FeCu2Ga in Fm-3m, at 6 GPa
functional: r2SCAN meta-GGA
maximum site-projected spin moment: 2.955 Bohr magnetons

Cs2MoF5 in P4/mmm
functional: r2SCAN meta-GGA
maximum site-projected spin moment: 2.535 Bohr magnetons

ordered VTiS2.5Se1.5 in Pm, using the V2Sn2S5Se3 cell parameters
functional: HSE06+D3(BJ)
maximum site-projected spin moment: 1.686 Bohr magnetons

CsScMnI6 in P312, +3% (0001) biaxial strain
functional: DFT (PBEsol)
maximum site-projected spin moment: 4.326 Bohr magnetons
magnetocrystalline anisotropy energy (positive for an easy axis): 0.010 meV atom⁻¹
magnetocrystalline anisotropy constant K (K > 0 for an easy axis): 0.036 MJ/m³
orbital contribution to the magnetic moment of the most magnetic element: 0.029 Bohr magnetons
strain energy: 4.827 meV atom⁻¹
average in-plane stress (tensile positive): 0.579 GPa

ordered CrSeCl0.5I0.5 in Pmm2, +1% (001) biaxial strain
functional: MVS
maximum site-projected spin moment: 3.266 Bohr magnetons

Li3CeSb2 in P-3m1, [11-20]–[1-100] shear strain: +2.4%
functional: r²SCAN+SOC
maximum site-projected spin moment: 0.992 Bohr magnetons
magnitude of the largest atomic orbital magnetic moment: 0.206 Bohr magnetons

KRbNaHoF6 in F-43m
functional: r2SCAN meta-GGA
maximum site-projected spin moment: 3.888 Bohr magnetons

LiLa2FeO6 in R-3
functional: PBEsol+U
remark: not the ground state
maximum site-projected spin moment: 2.819 Bohr magnetons

Na2MnSnS4 in I-4, using the Na2MnSnSe4 cell parameters
functional: DFT-LDA
maximum site-projected spin moment: 3.951 Bohr magnetons

Pb2RuTaO6 in P4/mmm, pressurized to 5 GPa
functional: HSE06 hybrid DFT
maximum site-projected spin moment: 0.768 Bohr magnetons

CdMn3Se2Te2 in R3m, at 2 GPa
functional: vdW-DF-C09
remark: not the ground state
maximum site-projected spin moment: 4.723 Bohr magnetons

CoAu6Al in P4/mmm
functional: TM
remark: not the ground state
maximum site-projected spin moment: 1.908 Bohr magnetons

manganese(III) chloride (MnCl3) in R-3
functional: LDA+U
maximum site-projected spin moment: 3.824 Bohr magnetons

TlMnF3 in Pm-3m, -2% uniaxial strain along [001]
functional: HSE06 hybrid DFT
maximum site-projected spin moment: 4.616 Bohr magnetons
experimental value: unstrained TlMnF3 (cubic perovskite, Pm-3m): ordered moment 4.9 μB (for Mn, 4.2 K, neutron diffraction)

C4H24Cl2N8NiO8S4 in P-1
functional: PBEsol+SOC
maximum site-projected spin moment: 1.465 Bohr magnetons
magnitude of the largest atomic orbital magnetic moment: 0.113 Bohr magnetons

Fe9O10 in P-1
functional: MS0
remark: not the ground state
maximum site-projected spin moment: 3.889 Bohr magnetons